Computed values

| Crystal | Space group | Functional | Result |
|---|---|---|---|
| Sc-Ru-Al compound Sc5Ru4Al | P4/mmm, tetragonal | r2SCAN meta-GGA | elastic constant C11 241 GPa; elastic constant C12 77.7 GPa; elastic constant C13 87.6 GPa; elastic constant C33 183 GPa; elastic constant C44 49.1 GPa; elastic constant C66 55.6 GPa |
| Cu-Sn compound Cu3Sn | I4/mmm, tetragonal | r2SCAN meta-GGA | elastic constant C11 161 GPa; elastic constant C12 109 GPa; elastic constant C13 109 GPa; elastic constant C33 162 GPa; elastic constant C44 60.0 GPa; elastic constant C66 54.9 GPa |
| thallium bismuth sulfide Tl5BiS4 | C2/m, monoclinic | r²SCAN+rVV10 | elastic constant C46 -5.7 GPa |
| barium bismuth antimonide Ba8Bi5Sb | I-4, tetragonal | r²SCAN+rVV10 | elastic constant C16 -0.8 GPa |
| Ca3Ag2Ga4 | C2/m | r2SCAN meta-GGA | elastic constant C46 -4.9 GPa |
| PrCuGa3 | I4mm | r2SCAN meta-GGA | elastic constant C11 149 GPa; elastic constant C12 43.9 GPa; elastic constant C13 71.4 GPa; elastic constant C33 140 GPa; elastic constant C44 60.6 GPa; elastic constant C66 55.7 GPa |
| Y2O(CN2)2 | C2/c, monoclinic | r2SCAN meta-GGA | elastic constant C44 58.8 GPa; elastic constant C55 58.3 GPa; elastic constant C66 45.0 GPa; elastic constant C15 12.6 GPa; elastic constant C25 3.0 GPa; elastic constant C35 1.1 GPa |
| C10H8CdCl2N2 | C2/c | r²SCAN+rVV10 | elastic constant C46 -0.2 GPa |